First-principles data

We ran rVV10 on a N-for-O substitution (site 3 of 3) in Sn5O6 in P2_1/c, monoclinic (x_N = 4.17%) and found that its net spin moment of the cell is 0.991 μB and its largest spin moment on one atom is 0.260 μB.
When Au substituting for Cd in CdZnSi2P4 in I-4 (1 in 5) is calculated with r2SCAN meta-GGA, the net spin moment of the cell is 0.928 μB and the largest spin moment on one atom is 0.146 μB.